First-principles data

We ran r2SCAN with semicore states on a Ga atom (bonded to 4 O at 1.83 to 1.90 Å) in amorphous InGaZnO4 cooled from the melt at 270 K/ps (pristine structure from quench run 5) (remark: such values missed their lab check; a learned potential made the glass) and found that its quadrupole coupling C_Q of ⁷¹Ga is 23.4 MHz.